Simulation summary

monoclinic MgAgSeSO$_{6}$ [Cm, no. 8] / rMS-RPBEl (remark: doubtful: the cell and its end members may not have kept one structure) / alloy formation enthalpy from the C2/m parent compounds MgAgSe$_{2}$O$_{6}$ and MgAgS$_{2}$O$_{6}$: 27.16 meV atom⁻¹